Simulation summary

a-InGaZnO4 at a low density of 4.75 g/cm³, O atom (bonded to 2 In and 1 Ga; to 3 In and 1 Ga without the defect; 2.51 Å from the defect) at an O vacancy holding two H (charge +2; as one H on metal and a hydroxyl; the missing O was bonded to 2 In and 1 Ga; nearest metals Ga at 1.7 Å, In at 2.0 Å, In at 2.3 Å, In at 3.6 Å and Zn at 4.6 Å) by r²SCAN (remark: such values missed their lab check; a learned potential made the glass) => ¹⁷O quadrupole coupling C_Q (eQV_zz/h) 5.56 MHz, asymmetry parameter η of the electric field gradient tensor 0.60